Simulation summary

Compound & Case & Method & Mean distance to the nearest neighbour [Å] & Height between the outermost atoms [Å] & Distance from a replaced site to the nearest atom of the rest of the film [Å] \\
\hline
barium platinum silicide BaPt$_4$Si$_4$ & (100)-cut slab, slab thickness of about 13 Å, indexed in the ordered cell, Pt atoms nearest the surface replaced with Cu & PBEsol & 2.470 & 11.28 & 2.279 \\